DFT results

1. bare Ge(100), with buckled dimers (p(2×2)), C atom (in C2H6N; bonded to 3 H and N; one of 2 alike) of the adsorbed product of the step SiH(NMe2)3 → SiH(NMe2)2* + NMe2*, coverage 0.78 per nm²: PBEsol ΔSCF on r2SCAN+rVV10 geometries (remark: not checked against measurements; the product may have lower forms) C 1s core-level shift (CLS) referenced to C with 3 H and one N as bonded neighbors in the free tris(dimethylamino)silane (3DMAS) molecule -1.11 eV
2. HfO$_2$(001) (monoclinic, fluorinated, bridging F: 7.6 nm⁻²), C atom (bonded to 3 H and N; one of 8 alike) of intact adsorbed Hf(NMe2)4, coverage 0.95 per nm²: PBEsol ΔSCF on r2SCAN+rVV10 geometries (remark: not checked against measurements; one of several forms of this termination; the surface is metastable, as it has a lower form) core-level C 1s binding-energy shift relative to C bonded to 3 H and N in gaseous Hf(NMe2)4, a mean over 8 such atoms -0.15 eV
3. bare Cu2O(111), C atom (in C11H19O2; bonded to 4 C; one of 2 alike) of reacted 2,2,6,6-tetramethyl-3,5-heptanedione (enol) (split into C11H19O2 (on Cu) and H (on O)), coverage 0.81 per nm²: HSE06 ΔSCF on r2SCAN+rVV10 geometries (remark: not checked against measurements; another termination may be more stable; the surface is metastable, as it has a lower form; includes a rearrangement of the slab; other products may be lower) core-level C 1s binding-energy shift (relative to C bonded to 4 C in gaseous Hthd, a mean over 2 such atoms) -0.21 eV
4. Pt(111) (clean surface), C atom (in C12H9Co2O6; bonded to O and Co, and to Pt of the surface; one of 4 alike) of reacted dicobalt hexacarbonyl tert-butylacetylene (split into C12H9Co2O6 (on Pt) and H (on Pt)), coverage 0.94 per nm²: r2SCAN ΔSCF on r2SCAN+rVV10 geometries (remark: not checked against measurements; other products may be lower) core-level C 1s binding-energy shift (relative to C bonded to O and Co in gaseous CCTBA, a mean over 6 such atoms, after adding the adsorbate-free surface's work function) -1.78 eV, initial-state part of the C 1s shift (relative to C bonded to O and Co in gaseous CCTBA, a mean over 6 such atoms, after adding the adsorbate-free surface's work function) 0.81 eV, final-state (screening) part of the C 1s shift (relative to C bonded to O and Co in gaseous CCTBA, a mean over 6 such atoms, after adding the adsorbate-free surface's work function) -2.59 eV